Simulation summary

AgGa5 in I4/mcm, #140 / r2SCAN meta-GGA / volume 18.3 Å³/atom